Simulation summary

With HSE06 (relaxed in HSE06) + transition-state theory with r2SCAN prefactors, we obtain for interstitial hydrogen in amorphous indium gallium oxide (In:Ga = 1:2) (180-atom sample no. 1) (remark: a learned potential made the glass; the activation energy is too high, to judge by measurements) a log10 defect diffusivity (cm²/s), 100 °C, EF at conduction band minimum, trapping at q = -1 of -19.1, a log10 defect diffusivity (cm²/s), 200 °C, EF at conduction band minimum, trapping at q = -1 of -15.4, a log10 defect diffusivity (cm²/s), 300 °C, EF at conduction band minimum, trapping at q = -1 of -13.1 and a log10 defect diffusivity (cm²/s), 400 °C, EF at conduction band minimum, trapping at q = -1 of -11.4.